Computed values

* layered hexagonal AlN alloyed with Lu (25% of the cation sublattice), flat layers imposed, relaxed lattice parameters and positions (zero stress), one Al36Lu12N48 SQS, no configurational averaging: PBEsol (remark: not checked against measurements) lattice parameter a 3.441 angstrom, c-axis length 4.367 angstrom
* polar orthorhombic (Pca21) HfO2 with Ti on 12.5% of the cation sites, (001) film, 0% biaxial strain, one Hf28Ti4O64 SQS: r2SCAN+rVV10 (remark: not checked against measurements) lattice parameter a 5.212 angstrom, b-axis length 4.978 angstrom, c-axis length 5.017 angstrom
* polar orthorhombic (Pca21) HfO2 with Gd on 6.25% of the cation sites and compensating vacancies on 1.56% of the O sites, (111) film at +2% biaxial strain, one quasi-random Hf30Gd2O63 cell: r²SCAN (remark: not checked against measurements) lattice parameter a 5.312 angstrom, b-axis length 5.095 angstrom, c-axis length 5.123 angstrom
* layered hexagonal (held flat) AlN, clamped to the wurtzite phase's (0001) plane at -2% biaxial strain: PBEsol (remark: not checked against measurements) lattice parameter a 3.051 angstrom, c-axis length 4.505 angstrom
* calcium and zirconium co-doped Al0.75Sc0.25N, rocksalt phase, at 2.08% and 2.08% of the cation sites, respectively, relaxed lattice parameters and positions (zero stress), one Al34Sc12ZrCaN48 SQS, no configurational averaging: r2SCAN+rVV10 (remark: not checked against measurements) lattice parameter a 4.204 angstrom
* layered hexagonal phase of AlN containing zinc at 12.5% and titanium at 12.5% of the cation sites, constrained to stay flat, relaxed lattice parameters and positions (zero stress), one Al36Zn6Ti6N48 SQS, no configurational averaging: r²SCAN (remark: not checked against measurements) lattice parameter a 3.333 angstrom, c-axis length 4.227 angstrom
* wz-AlN:In (8.33 at.% of cations) with In in unbroken [0001] columns, fully relaxed Al44In4N48 supercell: HSE06 (remark: not checked against measurements) lattice parameter a 3.138 angstrom, c-axis length 5.031 angstrom
* zinc blende AlN with Hf on 8.33% of the cation sites and C on 8.33% of the anion sites, stress-free, one quasi-random Al44Hf4C4N44 cell: r2SCAN+rVV10 (remark: not checked against measurements) lattice parameter a 4.428 angstrom